Calculations on the InSb2Se3S3 (10-11) surface (space group P-31m, No. 162) with r2SCAN+rVV10 yield a workfunction of 5.19 eV.